Computed values

| Crystal | Symmetry | Method | Remark | Enthalpy of mixing ΔH<sub>mix</sub> from the Cmcm end members Ga<sub>2</sub>GeO<sub>5</sub> and Al<sub>2</sub>GeO<sub>5</sub> [meV/atom] |
|---|---|---|---|---|
| Al<sub>3</sub>GaGe<sub>2</sub>O<sub>10</sub> | Cm | LDA | doubtful: it includes the strain energy of another functional's geometry | 5.116 |